Simulation summary

## a-SiO$_{2}$ slab with 4.1 surface OH per nm², reaction Ru(dmbd)(CO)3 → Ru(dmbd)(CO)2* + CO (Ru(dmbd)(CO)3 = tricarbonyl(2,3-dimethylbutadiene)ruthenium) at a full inhibitor layer of acetic acid (bound by AcOH + OH* → C2H3O2* + H2O; 3.4 per nm²), less one molecule per cell,, simulation cell cross-section 1.45 nm²
HSE06-D3(BJ)//r2SCAN+rVV10 results
remark: not checked against measurements; one patch of a glass that a learned potential made; the slab has a lower form
energy of the transition state with respect to the separated reactants: 1.01 eV
transition-state energy relative to the adsorbed state: 1.77 eV
reaction energy from the separated reactants to the adsorbed products: 0.92 eV
net reaction energy with reactants and products at infinite separation: 1.12 eV

## gas-phase formation of Ir(SiH$_{3}$)(CO)$_{3}$ and SiH$_{3}$CH$_{2}$CHCH$_{2}$ from Ir(CH$_{2}$CHCH$_{2}$)(CO)$_{3}$ and Si$_{2}$H$_{6}$ by silylation
PBE0-D3(BJ)//ωB97X-D3(BJ) results
remark: not checked against measurements
reaction enthalpy ΔH$_{r}$ (298 K): -16.9 kJ mol⁻¹

## fluorine-passivated α-Al$_{2}$O$_{3}$(0001) with 10.2 fluorine atoms per nm², reaction Al* + 3 F* + 2 Hhfac(g) → Al vacancy + AlF(hfac)2(g) + 2 HF(g) at a top Al atom (originally bonded to 3 F and 3 O), on a reconstructed surface, cell area 1.37 nm²
rev-vdW-DF2//r2SCAN+rVV10 results
remark: r2SCAN+rVV10 missed its lab check on which materials etch; the starting site has a lower form; the surface has many rebuilt forms, and lower ones may exist
net reaction energy per atom removed: 3.20 eV

## amorphous In-Ga-Zn-O (In:Ga:Zn = 3:1:2), Zn atom (neighbours O at 1.97, 1.99 and 1.99 Å; H at 1.63 Å; nearest metal Zn at 2.84 Å; 1.63 Å from the defect) at interstitial H (charge -1; as H on metal; nearest metals Zn at 1.6 Å, Zn at 1.7 Å, Ga at 3.1 Å, In at 3.3 Å and In at 3.3 Å)
LAK on r2SCAN geometries results
remark: such values missed their lab check; a learned potential made the glass; usually not the lowest form at this charge; the sign means little, as η is near 1
C_Q(⁶⁷Zn): 13.2 MHz
η$_{Q}$: 0.91

## bare Cu(111), inhibitor layer of pyridine (bound by pyridine → C5H4N* + ½ H2), 1.48 nm² cell
rev-vdW-DF2//r2SCAN+rVV10 results
remark: r2SCAN+rVV10 missed its lab check on layers' densities and losses
ΔE$_{rxn}$ per added molecule, 0 → 0.7 nm⁻²: -0.20 eV
ΔE$_{rxn}$ per added molecule, 0.7 → 1.3 nm⁻²: -0.22 eV
ΔE$_{rxn}$ per added molecule, 1.3 → 2 nm⁻²: -0.18 eV
ΔE$_{rxn}$ per added molecule, 2 → 2.7 nm⁻²: -0.06 eV
ΔE$_{rxn}$ per added molecule, 2.7 → 3.4 nm⁻²: -0.06 eV
ΔE$_{rxn}$ per added molecule, 3.4 → 4 nm⁻²: -0.08 eV

## InGaZnO$_{4}$ (P2/m), vacancy–W defect pair (VGa–WIn), Ga and Zn ordered in rows, charge +2, spin 1, on the In site with 6 O at a mean 2.19 Å, about C1 symmetry, nucleus: Zn with 4 O at 1.92 to 2.00 Å, 4.09 Å from the atom with the most spin
DD-PBE0 on HSE06 geometries results
remark: the sign means little, as η is near 1
quadrupole coupling constant of ⁶⁷Zn: -12.3 MHz

## diamond cubic Si, O–Au defect pair (O$_{i}$–Au$_{Si}$), charge -1, Cs symmetry, local vibrational mode: the highest of 2, an asymmetric Si-O-Si stretch
RPBE at r2SCAN's lattice results
harmonic frequency calculated in the 64-atom host supercell with one k-point: 1056 cm⁻¹

## an isolated pair of neutral Tl and Bi atoms, lowest electronic state found, relative to the separate atoms
scalar-relativistic MP2 results
remark: not checked against measurements; lacks spin-orbit coupling, which matters here
interatomic potential at 2 Å: 4.642 eV
interatomic potential at 2.2 Å: 1.186 eV
interatomic potential at 2.4 Å: -0.209 eV
interatomic potential at 2.6 Å: -0.907 eV

## the Σ17 (223)[1-10] symmetric tilt grain boundary in L12 Al3Sc
r2SCAN meta-GGA results
remark: not checked against measurements
GBE: 0.82 J/m²
area-normalised excess volume: 0.25 angstrom

## free pair of neutral hafnium and tungsten atoms, energetically lowest electronic state obtained
scalar-relativistic r2SCAN results
E$_{HOMO}$ at R = 0.9 Å: -5.42 eV
E$_{HOMO}$ at R = 1 Å: -4.92 eV
E$_{HOMO}$ at R = 1.1 Å: -4.65 eV
E$_{HOMO}$ at R = 1.2 Å: -4.54 eV
E$_{HOMO}$ at R = 1.3 Å: -4.19 eV
E$_{HOMO}$ at R = 1.4 Å: -3.55 eV

## initially unpassivated InP(110) with chlorine adsorbed to an areal density of 4.1 atoms/nm², 1.47 nm^2 surface supercell
HSE06//r2SCAN+rVV10 results
remark: a rebuilt layer, which a real surface needn't reach; r2SCAN+rVV10 missed its lab check on level shifts
shift of the vacuum level from the unmodified surface, relative to the potential deep in the slab: 1.38 eV

## elementary step cyclo[CH$_{2}$CH$_{2}$CH$_{2}$CH$_{2}$CH$_{2}$CH]* → cyclo[CH$_{2}$CH$_{2}$CH$_{2}$CH$_{2}$CHCH]* + H* on the Rh(211) surface
rev-vdW-DF2 results
C-H separation at the saddle point for the dissociating bond: 1.46 angstrom
imaginary frequency of the transition state (magnitude, rigid slab): 731 cm⁻¹
Bader charge on the adsorbate in the transition state (net): -0.05 e
ZPVE correction to the forward barrier height: -0.13 eV

## loss of one F atom from adsorbed SiCl$_{2}$F to the surface, forming SiCl$_{2}$* and F*, on Si-terminated TaSi$_{2}$(10-12)
rev-vdW-DF2 results
remark: this method missed its lab check; the saddle has no imaginary mode on a rigid slab; the top lies below the separated reactants or products
activation energy (E$_{a}$) relative to the adsorbed reactant state: 0.25 eV

## electron-impact cracking of ReH$_{3}$ gas to ReH$_{2}$⁺ + H + 2e⁻
ωB97M-V//ωB97X-D3(BJ) results
remark: not checked against measurements; a ground state's spin is unsure
thermodynamic threshold energy at 0 K: 10.23 eV

## pristine TiN(100), trimethoxy(phenyl)silane adsorbed, simulation cell cross-section 1.16 nm²
RPBE//r2SCAN+rVV10 results
remark: not checked against measurements; crowded by its periodic images
E$_{ads}$ of the molecule (negative = bound): 0.84 eV

## HfCl$_{4}$ adsorbed on hydroxylated m-ZrO$_{2}$(001), 7.5 bridging OH nm⁻², intact molecule, surface coverage 0.93 nm^-2
r2SCAN+rVV10 results
substrate deformation energy E$_{def}$,sub: 1.41 eV
adsorbate distortion energy: 1.72 eV
interaction energy (E$_{int}$) of the distorted fragments, adsorbate and surface: -5.89 eV
change in nonlocal dispersion energy on adsorption: -0.61 eV
ΔE$_{ZPE}$ on adsorption: 0.03 eV
highest harmonic vibrational frequency of the adsorbate: 354 cm⁻¹

## monoclinic HfO$_{2}$, vacancy–Mg defect pair (VO–MgHf), charge -1, spin 1/2, on the O site with 3 Hf at a mean 2.08 Å, about C1 symmetry, nucleus: O with 3 Hf at 2.05 to 2.11 Å, 2.11 Å from the atom with the most spin
PBEsol on HSE06 geometries results
isotropic ¹⁷O hyperfine constant A$_{iso}$: -5.95 MHz
uniaxial hyperfine constant b of the oxygen-17 nucleus (A∥ = a + 2b): -3.11 MHz
oxygen-17 quadrupole coupling constant (QCC): -1.10 MHz
net unpaired spin inside the atomic Voronoi polyhedron: 0.054 electrons

## amorphous In-Zn oxide (In:Zn = 1:5), Zn atom (bonded to 4 O; 3.82 Å from the defect) at an O vacancy (charge 0; the missing O was bonded to 3 In; nearest metals In at 1.8 Å, In at 1.9 Å, In at 2.3 Å, Zn at 3.1 Å and Zn at 3.2 Å)
r2SCAN meta-GGA results
remark: not checked against measurements; a learned potential made the glass; with the core hole its sign may differ
initial-state ΔBE(Zn 1s) vs. the Zn mean in the defect-free film: 0.04 eV
initial-state chemical shift of the Zn 1s XPS binding energy from the same atom's defect-free value: 0.07 eV

## amorphous In-Ga-Zn-O (In:Ga:Zn = 3:1:1), In atom (bonded to 5 O; 3.83 Å from the defect) at an O vacancy (charge +2; the missing O was bonded to 2 In and 2 Zn; nearest metals In at 2.2 Å, In at 2.3 Å, Zn at 2.4 Å, Zn at 2.8 Å and Zn at 3.0 Å)
r2SCAN meta-GGA results
remark: not checked against measurements; a learned potential made the glass; without the cell's charged background, about 0.2 eV higher per unit of positive charge; with the core hole its sign may differ
initial-state ΔBE(In 1s) vs. the In mean in the defect-free film: 0.05 eV
initial-state chemical shift of the In 1s XPS binding energy from the same atom's defect-free value: -0.03 eV

## MoSi$_{2}$ (I4/mmm), Si-site Pd (PdSi)
PBEsol + defect scattering theory results
remark: not checked against measurements; only the initial slope, as a whole at.% may add far less; may not be converged with the cell's size
average residual resistivity per at.% over crystal directions, dilute limit: 162 μΩ cm per at.%

## gas-phase NH$_{3}$⁺ formation via e⁻ + HfF(NH$_{3}$) → HfF + NH$_{3}$⁺ + 2e⁻
r2SCAN-D4//ωB97X-D3(BJ) results
remark: not checked against measurements
thermodynamic threshold energy at 0 K: 10.92 eV

## reaction NFBr(g) + e⁻ → NF⁻(g) + Br(g)
PBE0-D3(BJ)//ωB97X-D3(BJ) results
remark: not checked against measurements
thermodynamic threshold energy at 0 K: 1.45 eV

## CH_ad → C$_{ad}$ + H_ad on the (0001) surface of Co
rev-vdW-DF2 results
remark: not checked against measurements
ΔE of reaction with adsorbates at infinite separation: 0.28 eV

## (0001) surface of wurtzite CoO bearing 5.7 bridging OH groups per square nanometre, representing cobalt native oxide, reaction MoCl5 → MoCl4* + Cl* at a full inhibitor layer of butanethiol (bound by BuSH + OH* → C4H9S* + H2O; 5.7 per nm²), simulation cell cross-section 1.40 nm²
HSE06-D3(BJ)//r2SCAN+rVV10 results
remark: not checked against measurements; a higher saddle may lie on the way; a surface atom is drawn up, over an unknown barrier; from a constrained structure, not a true saddle; its electronic state is in doubt; the top may be a constrained point on the way into the layer
energy of the transition state with respect to the separated reactants: 1.81 eV
change in transition-state energy due to the inhibitor (inhibited − uninhibited, most favorable site on each): 6.04 eV

## the reaction Co(EtCp)2* → Co(cyclo[C(CHCH3)CHCHCHCH])(EtCp)* + H* on Al/Co-terminated CoAl(110) precovered with 1.9 CH3CH(CH2)CH3 per nm², 1.6 nm² cell
rev-vdW-DF2 results
remark: this method missed its lab check on clean surfaces' barriers; the program warned about an electronic state
activation energy (E$_{a}$) relative to the adsorbed reactant state: 0.76 eV
ΔE$_{TS}$ relative to the clean surface (gas-phase reference for both): 0.33 eV

## Si$_{0.5}$Ge$_{0.5}$(100)-p(2×2) (bare surface, buckled dimers), GeH4 adsorbed, simulation cell cross-section 1.22 nm²
rev-vdW-DF2//r2SCAN+rVV10 results
remark: not checked against measurements; one random arrangement of the alloy
E$_{ads}$ of the molecule (negative = bound): -0.37 eV

## formation of adsorbed atomic Al and adsorbed N(CH$_{3}$)$_{2}$ from Al(N(CH$_{3}$)$_{2}$)* on Mo(321)
optB88-vdW//rev-vdW-DF2 results
remark: this method puts whole depositions too far uphill
ΔE of reaction with adsorbates at infinite separation: -0.46 eV

## fluorinated β-Ga$_{2}$O$_{3}$(010) with 11.6×10¹⁴ F/cm², ligand transfer F* + AlCl(CH3)2 → CH3* + AlFCl(CH3), which hands CH3 to a top Ga atom (originally bonded to 3 F and 2 O; already with 1 CH3 in place of as many F), 1.37 nm^2 surface supercell
r2SCAN+rVV10 results
remark: this method missed its lab check on barriers; a higher saddle may lie on the way; a lower path may exist; the barrier may be largely the molecule's release from another site; the surface is metastable, as it has a lower form
intrinsic barrier from the adsorbed state: 2.00 eV
E$_{TS}$ − E$_{separated}$ reactants: -0.20 eV
transition-state energy relative to the adsorbed products: 0.57 eV

## the Σ27 (115)[1-10] symmetric tilt grain boundary in fluorite NiSi2
LAK + Landauer transport results
remark: the same calculation in r2SCAN missed its lab check on pure metals' clean boundaries
resistance-area product: 4.48 fΩ m²
⟨R⟩, average electron reflection probability: 69.4 %
G/A (Landauer): 0.1550 ×10¹⁵ S/m²

## elementary step NH$_{2}$N* + * → NHN* + H* on Ru(0001)
harmonic transition-state theory on rev-vdW-DF2 results
remark: this method missed its lab check on barriers
log10(k$_{1}$/s⁻¹), forward step, T = 200 °C: 4.0
log10(k$_{1}$/s⁻¹), forward step, T = 300 °C: 5.7
log10(k$_{1}$/s⁻¹), forward step, T = 400 °C: 6.9
base-10 logarithm of the per-site reverse rate constant in s⁻¹ at 300 °C and unit coverages: 4.2

## complex formation equilibrium C$_{7}$H$_{6}$N$_{2}$ + [Ni(H$_{2}$O)$_{6}$]²⁺ ⇌ [Ni(C$_{7}$H$_{6}$N$_{2}$)(H$_{2}$O)$_{5}$]²⁺ + H$_{2}$O in aqueous medium, ligand, in any protonation state: benzimidazole
r2SCAN-D4/SMD//B3LYP-D4 with no outer waters results
remark: the same calculation in ωB97M-V/SMD missed its lab check; the method's mean absolute error on like measurements is 8.8 log units
log10 K$_{assoc}$ at T = 25 °C: 3.9

## 4-layer MoS$_{2}$ with AbA CaC AcA CaC stacking, stacking order: bottom → top, anions: uppercase
r2SCAN+rVV10 results
remark: not checked against measurements
change in average atomic-site electrostatic potential from layer 1 to layer 2 (numbered from the bottom up): 61.9 mV
Δn$_{e}$ transferred upwards from layer 1 to layer 2: -1.79 ×10¹² cm⁻²
change in average atomic-site electrostatic potential from layer 2 to layer 3 (numbered from the bottom up): -0.2 mV
Δn$_{e}$ transferred upwards from layer 2 to layer 3: 0.03 ×10¹² cm⁻²
change in average atomic-site electrostatic potential from layer 3 to layer 4 (numbered from the bottom up): -7.3 mV
Δn$_{e}$ transferred upwards from layer 3 to layer 4: 0.06 ×10¹² cm⁻²